{"formula": "diamond cubic Si", "case": "substitutional Re, charge 0, spin 1/2, about D2d symmetry, nucleus: Si with 4 Si at 2.35 to 2.36 Å, 4.52 Å from the atom with the most spin, mean of 4 alike", "xc": "DD-PBE0 on HSE06 geometries", "remark": "a mean over unlike nuclei or directions; the isotropic part lacks core polarization", "isotropic part of the ²⁹Si hyperfine tensor [MHz]": 1.10, "anisotropic HF interaction constant b for ²⁹Si (defined by A∥ = a + 2b) [MHz]": -0.17}